Relaxed structures from a DFT study of W on Si's site at the perfect 60° dislocation in Si (Fd-3m)

They can include metastable forms and reference structures, such as a clean host or a free molecule. Learned potentials proposed many of the starting structures, and made any amorphous part.

The defect in the dipole's cell (Si575W, charge +1, net moment 1 μB), relaxed in r2SCAN:
576
Lattice="18.2425 -18.9558 -1.0481 21.6862 18.9558 0.6063 0 0 15.3992" pbc="T T T"
Si 23.918 -0.358 -0.174
Si 26.084 0.497 -0.176
Si 17.631 -2.77 -0.064
Si 19.814 -16.198 0.014
Si 22.102 -15.399 0.026
Si 22.278 -5.904 0.047
Si 15.479 -3.61 0.006
Si 22.137 -3.536 -0.036
Si 24.351 -2.702 -0.015
Si 15.468 -15.435 0.079
Si 15.622 -13.085 0.142
Si 22.269 -13.03 0.073
Si 24.544 -12.266 0.112
Si 17.832 -12.247 0.093
Si 17.889 -9.888 0.109
Si 24.595 -9.869 0.108
Si 20.104 -9.076 0.083
Si 13.486 -6.861 0.148
Si 20.063 -6.711 0.051
Si 26.849 -6.641 0.118
Si 15.632 -5.969 0.087
Si 29.1 -3.311 0.142
Si 11.302 -3.182 0.143
Si 13.509 -9.189 0.179
Si 26.85 -9.07 0.166
Si 29.099 -5.763 0.181
Si 11.298 -9.934 0.345
Si 10.896 -0.933 0.331
Si 31.519 -2.685 0.365
Si 9.128 -6.143 0.484
Si 38.788 -0.428 0.522
Si 6.913 -6.781 0.604
Si 9.147 -3.857 0.589
Si 32.129 -0.378 0.569
Si 34.425 0.402 0.557
Si 4.991 -2.745 0.758
W 29.96 1.354 0.765
Si 34.933 2.719 0.754
Si 30.749 3.744 0.898
Si 32.95 6.692 0.888
Si 5.433 -0.41 0.973
Si 7.71 0.309 1.041
Si 1.139 0.415 0.979
Si 30.696 6.065 1.019
Si 8.398 2.619 1.134
Si 28.59 9.868 1.139
Si 28.398 3.083 1.273
Si 10.841 3.287 1.34
Si 10.838 5.741 1.294
Si 26.414 6.84 1.323
Si 13.086 9.055 1.312
Si 26.385 9.156 1.301
Si 24.299 13.075 1.348
Si 17.674 5.907 1.427
Si 24.282 5.942 1.381
Si 13.092 6.629 1.356
Si 19.884 6.707 1.423
Si 19.834 9.07 1.398
Si 15.343 9.851 1.374
Si 22.042 9.88 1.372
Si 15.394 12.244 1.377
Si 22.095 12.239 1.396
Si 17.666 13.012 1.416
Si 24.456 15.425 1.421
Si 15.625 2.72 1.489
Si 22.319 2.751 1.524
Si 17.833 3.542 1.506
Si 24.468 3.593 1.454
Si 17.834 15.379 1.471
Si 20.117 16.185 1.481
Si 27.731 0.049 1.585
Si 13.983 -0.462 1.671
Si 20.568 -0.409 1.716
Si 16.123 0.384 1.657
Si 22.751 0.414 1.716
Si 18.769 -3.567 1.876
Si 25.637 -3.391 1.929
Si 14.382 -2.813 1.925
Si 20.956 -2.755 1.862
Si 16.512 -16.239 1.978
Si 18.75 -15.393 1.95
Si 18.926 -13.031 2.004
Si 21.169 -12.224 1.998
Si 21.232 -9.851 2.005
Si 16.785 -9.105 2.037
Si 23.474 -9.049 2.02
Si 16.738 -6.75 2.011
Si 23.458 -6.655 1.981
Si 18.926 -5.928 1.965
Si 25.702 -5.809 2.015
Si 12.368 -3.912 2.046
Si 27.897 -2.417 1.976
Si 14.545 -12.282 2.07
Si 14.596 -9.942 2.099
Si 27.973 -9.921 2.108
Si 30.232 -6.625 2.133
Si 12.435 -6.195 2.124
Si 10.229 -9.172 2.308
Si 32.523 -5.9 2.253
Si 32.649 -3.517 2.299
Si 10.23 -6.869 2.366
Si 34.989 -2.776 2.357
Si 35.484 -0.443 2.448
Si 8.127 -2.951 2.549
Si 37.757 0.38 2.46
Si 5.864 -5.961 2.553
Si 31.177 0.508 2.634
Si 5.94 -3.635 2.651
Si 33.899 3.572 2.676
Si 10.85 -0.902 2.777
Si 31.684 2.825 2.803
Si 34.016 5.908 2.783
Si 2.183 -0.393 2.904
Si 4.474 0.407 2.941
Si 8.571 -0.67 2.962
Si 4.947 2.744 2.998
Si 29.681 6.829 3.002
Si 29.689 9.135 3.035
Si 7.296 3.465 3.061
Si 7.416 5.857 3.093
Si 27.521 6.058 3.224
Si 9.706 6.598 3.195
Si 11.963 9.898 3.219
Si 25.299 9.949 3.221
Si 12.149 2.62 3.319
Si 14.283 5.872 3.302
Si 16.518 6.685 3.34
Si 23.182 6.733 3.307
Si 16.481 9.064 3.308
Si 23.13 9.087 3.289
Si 18.718 9.855 3.323
Si 18.773 12.223 3.339
Si 25.341 12.273 3.259
Si 21.012 13.029 3.332
Si 18.999 2.745 3.449
Si 25.532 2.783 3.406
Si 14.397 3.489 3.378
Si 21.181 3.559 3.43
Si 27.607 3.733 3.358
Si 21.001 5.916 3.353
Si 21.189 15.389 3.395
Si 23.431 16.226 3.374
Si 12.696 0.301 3.499
Si 26.283 0.512 3.519
Si 17.237 -0.425 3.622
Si 24.058 -0.356 3.611
Si 19.404 0.4 3.608
Si 15.496 -3.604 3.849
Si 22.143 -3.532 3.802
Si 17.644 -2.768 3.79
Si 24.366 -2.71 3.815
Si 19.813 -16.193 3.864
Si 15.452 -15.429 3.905
Si 22.098 -15.39 3.873
Si 22.268 -13.023 3.92
Si 17.832 -12.247 3.935
Si 20.104 -9.075 3.927
Si 20.065 -6.708 3.891
Si 15.643 -5.959 3.941
Si 22.282 -5.902 3.889
Si 11.225 -3.004 3.856
Si 15.619 -13.077 3.975
Si 24.543 -12.259 3.957
Si 17.889 -9.886 3.953
Si 24.597 -9.863 3.953
Si 26.853 -9.063 4.01
Si 26.855 -6.63 3.961
Si 29.106 -5.745 4.025
Si 29.111 -3.283 3.963
Si 13.538 -9.188 4.057
Si 13.514 -6.876 4.05
Si 11.331 -9.912 4.2
Si 31.541 -2.704 4.239
Si 9.137 -6.101 4.319
Si 6.922 -6.755 4.445
Si 9.139 -3.801 4.412
Si 32.23 -0.418 4.433
Si 38.794 -0.432 4.376
Si 34.497 0.392 4.394
Si 5.015 -2.746 4.624
Si 34.907 2.732 4.577
Si 33.001 6.733 4.745
Si 1.123 0.423 4.821
Si 30.767 3.774 4.777
Si 5.532 -0.421 4.863
Si 30.788 6.074 4.869
Si 7.878 0.288 4.978
Si 8.43 2.625 4.995
Si 28.593 9.891 4.986
Si 10.844 5.745 5.148
Si 26.407 6.865 5.118
Si 26.386 9.176 5.117
Si 10.857 3.294 5.199
Si 24.283 5.947 5.227
Si 13.096 6.631 5.208
Si 13.087 9.056 5.164
Si 19.832 9.071 5.249
Si 15.344 9.849 5.227
Si 22.042 9.882 5.222
Si 15.396 12.24 5.234
Si 22.095 12.242 5.248
Si 24.303 13.076 5.208
Si 15.613 2.721 5.335
Si 28.692 2.957 5.301
Si 24.436 3.594 5.317
Si 17.67 5.904 5.278
Si 19.88 6.706 5.275
Si 17.667 13.008 5.268
Si 17.838 15.374 5.324
Si 24.47 15.428 5.284
Si 20.116 16.183 5.33
Si 22.298 2.75 5.368
Si 17.828 3.536 5.354
Si 13.851 -0.506 5.493
Si 20.602 -0.407 5.524
Si 16.019 0.373 5.489
Si 22.784 0.416 5.489
Si 27.268 -0.313 5.615
Si 18.778 -3.565 5.726
Si 20.964 -2.755 5.705
Si 16.494 -16.233 5.819
Si 18.739 -15.399 5.798
Si 21.159 -12.237 5.848
Si 23.425 -6.697 5.83
Si 18.94 -5.924 5.813
Si 12.297 -3.74 5.809
Si 25.56 -3.498 5.78
Si 14.385 -2.814 5.761
Si 27.808 -2.63 5.84
Si 18.916 -13.038 5.853
Si 14.59 -12.274 5.928
Si 21.216 -9.868 5.854
Si 16.803 -9.092 5.887
Si 23.457 -9.079 5.869
Si 16.755 -6.738 5.86
Si 12.39 -6.066 5.939
Si 25.661 -5.882 5.866
Si 14.63 -9.948 5.958
Si 27.973 -9.914 5.956
Si 30.233 -6.614 5.982
Si 10.237 -9.147 6.147
Si 32.528 -5.903 6.112
Si 10.223 -6.843 6.207
Si 32.663 -3.523 6.168
Si 35 -2.775 6.212
Si 35.507 -0.444 6.315
Si 37.773 0.38 6.318
Si 31.385 0.65 6.317
Si 5.882 -5.956 6.408
Si 8.19 -2.952 6.422
Si 29.099 0.868 6.4
Si 5.985 -3.626 6.515
Si 31.811 2.942 6.637
Si 33.995 3.626 6.55
Si 34.07 5.951 6.637
Si 2.157 -0.387 6.736
Si 4.432 0.419 6.752
Si 4.944 2.75 6.84
Si 29.697 6.849 6.816
Si 8.771 -0.727 6.919
Si 7.294 3.481 6.901
Si 7.413 5.869 6.937
Si 29.698 9.149 6.876
Si 27.491 6.178 7.037
Si 9.705 6.606 7.043
Si 27.554 3.894 7.095
Si 23.135 9.091 7.138
Si 11.962 9.905 7.068
Si 25.315 9.928 7.07
Si 25.359 12.262 7.109
Si 12.154 2.589 7.179
Si 25.548 2.791 7.233
Si 14.396 3.478 7.233
Si 14.28 5.864 7.154
Si 21.007 5.915 7.201
Si 16.514 6.68 7.192
Si 23.186 6.737 7.155
Si 16.479 9.059 7.161
Si 18.715 9.854 7.175
Si 18.77 12.221 7.192
Si 21.006 13.028 7.183
Si 21.18 15.389 7.246
Si 23.414 16.233 7.217
Si 18.994 2.743 7.298
Si 21.173 3.554 7.282
Si 17.24 -0.42 7.429
Si 12.761 0.275 7.423
Si 19.422 0.398 7.423
Si 25.971 0.441 7.449
Si 23.832 -0.4 7.485
Si 17.639 -2.762 7.631
Si 19.808 -16.197 7.716
Si 22.098 -15.4 7.726
Si 20.054 -6.72 7.746
Si 22.266 -5.923 7.742
Si 15.487 -3.597 7.703
Si 22.116 -3.558 7.655
Si 24.325 -2.736 7.667
Si 15.474 -15.433 7.775
Si 15.631 -13.082 7.839
Si 22.265 -13.032 7.772
Si 24.541 -12.269 7.811
Si 17.837 -12.249 7.791
Si 17.889 -9.889 7.807
Si 24.591 -9.874 7.805
Si 20.101 -9.083 7.78
Si 13.505 -6.832 7.845
Si 26.844 -6.648 7.815
Si 15.647 -5.95 7.785
Si 29.097 -3.309 7.831
Si 11.304 -3.18 7.842
Si 13.541 -9.15 7.876
Si 26.849 -9.075 7.863
Si 29.098 -5.762 7.882
Si 11.341 -9.879 8.043
Si 10.898 -0.932 8.03
Si 31.536 -2.648 8.07
Si 9.13 -6.143 8.182
Si 38.798 -0.429 8.245
Si 32.228 -0.342 8.226
Si 6.915 -6.782 8.304
Si 9.149 -3.857 8.288
Si 34.499 0.391 8.252
Si 34.943 2.727 8.441
Si 4.992 -2.746 8.459
Si 30.787 3.846 8.591
Si 33.019 6.771 8.583
Si 5.431 -0.41 8.674
Si 7.708 0.308 8.741
Si 1.143 0.415 8.691
Si 30.805 6.13 8.7
Si 29.031 0.92 8.849
Si 8.396 2.619 8.833
Si 28.593 9.868 8.838
Si 28.627 3.172 8.99
Si 10.841 3.286 9.039
Si 10.838 5.741 8.993
Si 26.413 6.848 8.997
Si 13.085 9.055 9.012
Si 26.386 9.16 8.987
Si 24.297 13.081 9.042
Si 24.44 3.588 9.145
Si 17.674 5.905 9.126
Si 24.283 5.942 9.075
Si 13.091 6.629 9.056
Si 19.882 6.707 9.121
Si 19.833 9.071 9.097
Si 15.344 9.846 9.081
Si 22.041 9.883 9.069
Si 15.397 12.237 9.09
Si 22.094 12.242 9.095
Si 17.667 13.009 9.124
Si 24.455 15.429 9.118
Si 15.628 2.72 9.19
Si 22.297 2.748 9.22
Si 17.836 3.541 9.207
Si 17.839 15.376 9.184
Si 20.12 16.185 9.188
Si 13.991 -0.459 9.37
Si 20.539 -0.416 9.405
Si 27.171 -0.302 9.411
Si 16.135 0.385 9.354
Si 22.709 0.406 9.398
Si 18.764 -3.569 9.575
Si 25.544 -3.499 9.631
Si 14.387 -2.81 9.624
Si 20.949 -2.761 9.558
Si 16.504 -16.241 9.683
Si 18.743 -15.398 9.656
Si 18.917 -13.039 9.708
Si 21.159 -12.238 9.7
Si 21.215 -9.87 9.706
Si 16.794 -9.098 9.737
Si 23.455 -9.081 9.721
Si 16.741 -6.745 9.711
Si 23.42 -6.701 9.681
Si 18.926 -5.929 9.664
Si 25.655 -5.884 9.716
Si 12.372 -3.907 9.746
Si 27.784 -2.611 9.685
Si 14.569 -12.264 9.772
Si 14.61 -9.927 9.798
Si 27.971 -9.924 9.808
Si 30.228 -6.626 9.834
Si 12.441 -6.189 9.823
Si 10.236 -9.162 10.006
Si 32.517 -5.891 9.957
Si 32.637 -3.502 10.001
Si 31.129 0.706 10.017
Si 10.234 -6.861 10.068
Si 34.982 -2.77 10.064
Si 8.13 -2.952 10.248
Si 35.474 -0.438 10.179
Si 37.749 0.379 10.183
Si 5.867 -5.964 10.253
Si 5.943 -3.636 10.351
Si 33.947 3.611 10.379
Si 10.853 -0.9 10.476
Si 31.746 2.927 10.454
Si 34.05 5.941 10.478
Si 2.185 -0.394 10.614
Si 4.474 0.406 10.645
Si 8.573 -0.669 10.661
Si 4.944 2.744 10.698
Si 29.708 6.83 10.671
Si 29.698 9.134 10.736
Si 7.294 3.464 10.761
Si 7.414 5.856 10.793
Si 27.522 6.103 10.899
Si 9.704 6.596 10.895
Si 11.96 9.896 10.919
Si 25.296 9.959 10.905
Si 12.15 2.62 11.019
Si 27.594 3.792 10.973
Si 14.284 5.87 11.002
Si 16.52 6.681 11.042
Si 23.177 6.737 10.997
Si 16.483 9.059 11.012
Si 23.13 9.09 10.985
Si 18.719 9.853 11.025
Si 18.776 12.221 11.043
Si 25.34 12.28 10.951
Si 21.014 13.029 11.034
Si 25.539 2.804 11.08
Si 14.398 3.488 11.079
Si 21.181 3.559 11.136
Si 21 5.916 11.051
Si 21.191 15.389 11.1
Si 23.433 16.224 11.077
Si 12.701 0.302 11.198
Si 19 2.744 11.155
Si 17.24 -0.424 11.327
Si 23.9 -0.391 11.347
Si 19.408 0.399 11.318
Si 26.052 0.488 11.316
Si 22.114 -3.554 11.508
Si 17.647 -2.768 11.493
Si 24.328 -2.736 11.526
Si 19.81 -16.196 11.568
Si 15.446 -15.436 11.616
Si 22.095 -15.394 11.576
Si 22.264 -13.028 11.622
Si 17.826 -12.253 11.643
Si 20.097 -9.085 11.631
Si 20.051 -6.72 11.595
Si 15.646 -5.959 11.642
Si 22.266 -5.922 11.593
Si 15.498 -3.603 11.551
Si 11.226 -3.002 11.557
Si 15.612 -13.083 11.682
Si 24.539 -12.267 11.659
Si 17.882 -9.893 11.658
Si 24.589 -9.874 11.655
Si 26.845 -9.078 11.713
Si 26.836 -6.653 11.665
Si 29.087 -5.773 11.728
Si 29.068 -3.324 11.673
Si 13.542 -9.185 11.756
Si 13.516 -6.874 11.751
Si 11.336 -9.906 11.899
Si 31.482 -2.67 11.912
Si 9.139 -6.099 12.021
Si 31.997 -0.328 11.961
Si 6.926 -6.759 12.148
Si 9.14 -3.8 12.113
Si 38.784 -0.431 12.092
Si 34.356 0.403 12.071
Si 5.018 -2.747 12.324
Si 34.899 2.72 12.274
Si 30.784 3.775 12.446
Si 33.007 6.74 12.438
Si 1.118 0.42 12.532
Si 5.537 -0.422 12.563
Si 30.797 6.077 12.558
Si 7.882 0.288 12.678
Si 8.43 2.626 12.694
Si 28.598 9.885 12.685
Si 10.844 5.745 12.848
Si 26.388 6.906 12.782
Si 26.378 9.206 12.808
Si 28.654 3.079 12.9
Si 10.857 3.294 12.898
Si 24.279 5.959 12.917
Si 13.096 6.63 12.907
Si 13.087 9.055 12.863
Si 19.835 9.068 12.95
Si 15.344 9.85 12.926
Si 22.044 9.88 12.921
Si 15.395 12.242 12.931
Si 22.098 12.24 12.948
Si 24.306 13.071 12.908
Si 15.614 2.719 13.037
Si 24.457 3.609 13.001
Si 17.672 5.9 12.98
Si 19.883 6.703 12.975
Si 17.666 13.01 12.969
Si 17.833 15.376 13.026
Si 24.474 15.424 12.984
Si 20.113 16.183 13.033
Si 22.314 2.756 13.075
Si 17.83 3.533 13.059
Si 13.852 -0.507 13.195
Si 16.02 0.371 13.193
Si 20.586 -0.407 13.258
Si 27.161 -0.34 13.294
Si 22.759 0.419 13.253
Si 18.774 -3.57 13.432
Si 20.961 -2.756 13.417
Si 16.488 -16.239 13.524
Si 18.735 -15.402 13.503
Si 23.42 -6.7 13.534
Si 18.935 -5.93 13.519
Si 12.297 -3.743 13.511
Si 25.546 -3.501 13.489
Si 14.384 -2.816 13.463
Si 18.914 -13.041 13.557
Si 14.565 -12.293 13.633
Si 21.157 -12.239 13.551
Si 21.214 -9.87 13.557
Si 16.792 -9.103 13.591
Si 23.455 -9.081 13.572
Si 16.748 -6.746 13.564
Si 12.389 -6.07 13.641
Si 25.655 -5.886 13.571
Si 27.793 -2.637 13.551
Si 14.615 -9.964 13.66
Si 27.972 -9.916 13.659
Si 30.229 -6.62 13.682
Si 10.236 -9.15 13.846
Si 32.519 -5.887 13.796
Si 32.641 -3.498 13.837
Si 10.222 -6.845 13.909
Si 34.978 -2.768 13.903
Si 28.91 0.987 13.918
Si 35.41 -0.426 13.991
Si 37.715 0.382 14.014
Si 31.238 0.618 14.004
Si 5.882 -5.957 14.107
Si 8.19 -2.952 14.122
Si 5.985 -3.626 14.214
Si 31.77 2.91 14.323
Si 33.978 3.588 14.259
Si 34.033 5.921 14.339
Si 2.165 -0.391 14.436
Si 4.436 0.418 14.451
Si 4.946 2.75 14.539
Si 29.682 6.836 14.498
Si 8.771 -0.727 14.619
Si 7.295 3.481 14.602
Si 7.414 5.868 14.639
Si 29.702 9.144 14.582
Si 27.559 3.997 14.744
Si 27.453 6.26 14.715
Si 9.705 6.604 14.744
Si 23.136 9.09 14.839
Si 11.962 9.901 14.768
Si 25.316 9.925 14.777
Si 25.359 12.259 14.814
Si 12.152 2.589 14.878
Si 25.577 2.815 14.925
Si 14.394 3.478 14.932
Si 14.28 5.863 14.854
Si 21.009 5.914 14.903
Si 16.515 6.679 14.891
Si 23.189 6.737 14.855
Si 16.479 9.059 14.858
Si 18.716 9.852 14.873
Si 18.772 12.219 14.889
Si 21.008 13.025 14.882
Si 21.182 15.385 14.943
Si 23.417 16.228 14.917
Si 19 2.741 15.003
Si 21.184 3.554 14.986
Si 17.232 -0.426 15.141
Si 12.758 0.275 15.123
Si 19.412 0.395 15.147
